- wurtzite HgTe (P63mc), on the lattice of CdTe: PET-OMAD-S (machine-learned potential) polycrystalline shear modulus in the Voigt-Reuss-Hill approximation 10.35 GPa, VRH Young's modulus 28.66 GPa, second-order elastic constant C$_{11}$ 55.51 GPa, second-order elastic constant C$_{12}$ 38.77 GPa, second-order elastic constant C$_{13}$ 28.66 GPa, second-order elastic constant C$_{33}$ 68.10 GPa [measured: unstrained HgTe (F-43m): shear modulus = 14.6 GPa (290 K, Hill average from single-crystal stiffnesses), Young's modulus = 39.4 GPa (290 K, Hill average from single-crystal stiffnesses)]
- SnFe$_{2}$Si (P$\bar{6}$m2): DFT-PBE electronic density of states near the Fermi level (within about 0.4 eV) 0.741 states/eV per atom, spin polarisation near the Fermi level -50.15 %, largest local spin magnetic moment μ$_{spin}$ 1.495 Bohr magnetons
- Al$_{2}$PAs (Pm), +1.6% uniaxial strain along [010]: PET-OMat-S+D3(BJ) (machine-learned potential) V/N 21.6 Å3/atom
- WN$_{2}$ (Fd$\bar{3}$m), +4.5% uniaxial strain along [001]: DFT-PBEsol m$_{e}$* 0.14 m₀
- NbTi$_{2}$Zr$_{2}$N$_{5}$ (Immm), +3% biaxial strain in the (100) plane, other dimensions held: DFT-PBEsol electronic density of states near the Fermi level (within about 0.2 eV) 0.411 states/eV per atom, strain-induced change in total energy 36.74 meV/atom, mean biaxial stress (tension positive) 17.67 GPa
- Al3SbAs2 (P3m1), -4.5% biaxial strain in the (0001) plane: MACE-MPA-0 (machine-learned potential) (remark: without LO-TO splitting) top zone-centre optical mode 371 cm⁻¹
- Mo$_{3}$NbS$_{8}$ (Pmm2), +3% shear strain between [100] and [001]: DFT (LDA) electronic density of states near the Fermi level (within about 0.4 eV) 0.242 states/eV per atom, strain-induced change in total energy 4.087 meV/atom, shearing stress 2.522 GPa
- SnCuO2, sheet: PBE+D3 (remark: doubtful) electronic density of states near the Fermi level (within about 0.2 eV) 0.255 states/eV per atom